Calculated properties

Calculations on the recoil ejection of GeH from the surface of hydrogen-terminated Si0.5Ge0.5 (100) in the 2×1 reconstruction with singly capped dimer atoms (kick 25° from the outward normal at a random open azimuth to the group GeH as a whole, which has 2 Ge-Ge and 1 Ge-Si bonds to the surface and whose Ge lies 1.45 Å below the highest atom, 1.22 nm² cell at 0 K, one trajectory after a recoil of 8.49 eV) with r2SCAN molecular dynamics yield a net spin moment inside the atomic spheres of the GeH at 12.76 fs of 0.00 Bohr magnetons, a net spin moment inside the atomic spheres of the GeH at 25.32 fs of 0.00 Bohr magnetons, a net spin moment inside the atomic spheres of the GeH at 42.85 fs of 0.00 Bohr magnetons, a net spin moment inside the atomic spheres of the GeH at 62.13 fs of 0.00 Bohr magnetons, a net spin moment inside the atomic spheres of the GeH at 87.62 fs of 0.25 Bohr magnetons and a net spin moment inside the atomic spheres of the GeH at 119.79 fs of 0.27 Bohr magnetons.